Computed values

At the r2SCAN+rVV10 level, Np3UTl3S8 (space group R-3m, no. 166) shows a states at the Fermi level per eV per atom of its element (Tl 6s) of 0.001, a states at the Fermi level per eV per atom of its element (Tl 6p) of 0.014, a states at the Fermi level per eV per atom of its element (U 6d) of 0.054, a states at the Fermi level per eV per atom of its element (U 5f) of 1.86, a states at the Fermi level per eV per atom of its element (Np 6d) of 0.11 and a states at the Fermi level per eV per atom of its element (Np 5f) of 0.18.

At the r2SCAN+rVV10 level, RhPtTe4 (space group P2/m, no. 10) shows a bulk modulus of 60 GPa.

According to r2SCAN meta-GGA, InRh3Sc2 (space group P-3m1, no. 164) has a shear modulus of 73.2 GPa, a Young's modulus of 190 GPa, a Poisson ratio of 0.30, a density of 8.67 g/cm³, a hydrostatic bulk modulus of 160 GPa and a universal anisotropy index of 0.00.

At the r2SCAN meta-GGA level, CaPt5P (space group P4/mmm) shows a mean Bader charge (Ca) of 1.34 e, a mean Bader charge (Pt) of -0.34 e and a mean Bader charge (P) of 0.34 e.

According to r2SCAN+rVV10, ZrK2TeS2 (space group Cmcm, no. 63) has a field gradient Vzz (K) of -1.27 ×10²¹ V/m², a field gradient's asymmetry (K) of 0.85, a quadrupole coupling size (K) of 1.85 MHz, a highest NQR line (K) of 1.03 MHz, a field gradient Vzz (Zr) of 8.36 ×10²¹ V/m² and a field gradient's asymmetry (Zr) of 0.28.

According to r2SCAN meta-GGA, RuCoSb4 (space group P2/m, no. 10) has a sizes of spin moments (with spin-orbit coupling, Co) of 0.24 μB.

At the r2SCAN meta-GGA level, LaSc2Cu6 (space group P6/mmm) shows an interband ε2 (3 eV) of 11 and an interband ε2 (5 eV) of 7.1.

At the r2SCAN meta-GGA level, Cu5Pd5B2 (space group F-43m, no. 216) shows a states at the Fermi level per eV per atom of its element (Pd 4d) of 0.20, a states at the Fermi level per eV per atom of its element (Cu 3d) of 0.12 and a states at the Fermi level per eV per atom of its element (B 2p) of 0.31.

At the r2SCAN meta-GGA level, UMg2Tl3S6 (space group C2/m, no. 12) shows an electrons per atom (filled shells, S 3p) of 4.8 and a band centre from the valence band top (filled shells, S 3p) of -2.05 eV.

At the r2SCAN meta-GGA level, Rh4FeSi2 (space group R-3m, no. 166) shows a nearest neighbours (Rh–Si) of 2.40 Å and a nearest neighbours (Fe–Rh) of 2.49 Å.

According to r2SCAN+SOC, AlCr6V5 (space group Immm, no. 71) has a magnetic anisotropy constant of 0.045 MJ/m³, a magnetic anisotropy energy of 0.0040 meV per magnetic atom, a magnetic anisotropy field of 0.22 T, a magnetic hardness parameter of 0.46, a bound on the energy product of 51 kJ/m³ and a spin magnetisation of 0.51 T.

According to r2SCAN meta-GGA, LaYCuSi3 (space group Fmmm) has a mean interband ε2 from 800 to 2500 nm of 23.

According to r2SCAN+rVV10, C11H19NO6 (space group P-1) has an electrons per atom (filled shells, C 2p) of 2.7, a band centre from the valence band top (filled shells, C 2p) of -4.41 eV, an electrons per atom (filled shells, H 1s) of 0.6, a band centre from the valence band top (filled shells, H 1s) of -5.00 eV, an electrons per atom (filled shells, O 2p) of 4.7 and a band centre from the valence band top (filled shells, O 2p) of -3.21 eV.

At the r2SCAN meta-GGA level, Mg4Ag2Au3 (space group C2/m) shows a states at the Fermi level per eV per atom of its element (Ag 4d) of 0.027 and a states at the Fermi level per eV per atom of its element (Au 5d) of 0.049.

According to r2SCAN meta-GGA, Pt2TbSi2 (space group I4/mmm, no. 139) has an electrons per atom (filled shells, Tb 5d) of 2.2, a band centre from the Fermi level (filled shells, Tb 5d) of -3.05 eV, an electrons per atom (filled shells, Pt 5d) of 9.0, a band centre from the Fermi level (filled shells, Pt 5d) of -4.35 eV, an electrons per atom (filled shells, Si 3p) of 2.9 and a band centre from the Fermi level (filled shells, Si 3p) of -4.46 eV.

According to r2SCAN+SOC, PtSnSe4 (space group C2/m) has a r2SCAN gap with the coupling of 0.74 eV.